Simulation summary

## Cr2ReO6 in P42/mnm
r2SCAN+U results
rms displacement at 298 K (Cr, c): 0.048 Å
rms displacement at 298 K (Cr, perpendicular to c): 0.053 Å
rms displacement at 298 K (Re, c): 0.043 Å
rms displacement at 298 K (Re, perpendicular to c): 0.047 Å
rms displacement at 298 K (O, c): 0.060 Å
rms displacement at 298 K (O, perpendicular to c): 0.068 Å

## IrNiF6 in P-31c
r2SCAN+U results
mean on site force constant (Ni): 211 N/m
mean on site force constant (Ir): 785 N/m
mean on site force constant (F): 152 N/m

## ZnFe5O8 in I-4m2
r2SCAN+U results
formation energy: -1.67 eV per atom

## LaBaON in Pca2_1
r2SCAN meta-GGA results
elastic constant (C11): 98.7 GPa
elastic constant (C12): 79.5 GPa
elastic constant (C13): 61.3 GPa
elastic constant (C22): 95.7 GPa
elastic constant (C23): 58.9 GPa
elastic constant (C33): 58.2 GPa

## MoW2Te6 in P-6m2
r2SCAN+rVV10 and r2SCAN results
strongest Raman line: 182 cm-1
strongest Raman line percent of area: 72
strongest Raman line efficiency: 3600 ×10⁻⁹ per cm per sr
total Raman efficiency: 4900 ×10⁻⁹ per cm per sr
mean electronic permittivity: 13.84

## CuSeF in P2/m
r2SCAN meta-GGA results
remark: has imaginary modes
most imaginary phonon frequency: -201 cm-1
highest phonon frequency: 393 cm-1

## Zn4(P2S6)3 in C2/m, holes
r2SCAN+SOC results
Seebeck coefficient at 600 K (doping 1e+18 per cm³): 671 μV/K
Seebeck coefficient at 600 K (doping 1e+19 per cm³): 472 μV/K
Seebeck coefficient at 600 K (doping 1e+20 per cm³): 275 μV/K
Seebeck coefficient at 600 K (doping 1e+21 per cm³): 83 μV/K

## Nb2Cs3Cl9 in P6_3/mmc
r2SCAN+rVV10 results
remark: may be too low, without LO-TO splitting
highest phonon frequency: 349 cm-1

## VSr2S4 in Pnn2
r2SCAN+rVV10 results
highest phonon frequency: 465 cm-1
highest longitudinal phonon frequency at gamma: 465 cm-1
mean phonon frequency: 194 cm-1
Debye temperature of the mean phonon frequency: 372 K
widest phonon gap: 65 cm-1
zero point energy: 36.1 meV/atom

## BiAgF4 in P4/mmm, hole transport
HSE06+SOC results
remark: The holes are so heavy that they may hop rather than move in bands, which the calculation assumes
Seebeck coefficient at 600 K (doping 1e+18 per cm³): 874 μV/K
Seebeck coefficient at 600 K (doping 1e+19 per cm³): 676 μV/K
Seebeck coefficient at 600 K (doping 1e+20 per cm³): 478 μV/K
Seebeck coefficient at 600 K (doping 1e+21 per cm³): 280 μV/K

## Nb2O3 in C2/c, conduction-band electrons
HSE06+SOC results
highest power factor over relaxation time (300 K): 0.032 ×10¹⁰ W/(m K² s)
highest power factor over relaxation time (600 K): 0.61 ×10¹⁰ W/(m K² s)
highest power factor over relaxation time (900 K): 1.6 ×10¹⁰ W/(m K² s)

## RuPtCoO6 in P-31c, temperature: 600 K
r2SCAN+U results
frequency below which heat is carried (50%): 76 cm-1
frequency below which heat is carried (90%): 187 cm-1